Crystal, Functional, Remark, Thermochemical reaction threshold ΔE(0 K) [eV]
dissociative attachment process e + SF₂Br → Br + SF₂⁻ in the gas phase, PBE0-D3(BJ)//ωB97X-D3(BJ), not checked against measurements, -0.76
gas-phase dissociative electron attachment e⁻ + RuMeCl3 → RuCl3 + CH3⁻, CCSD(T)//ωB97X-D3(BJ), not checked against measurements; some of this molecule's thresholds have a large triples correction; a ground state's spin is unsure, 2.01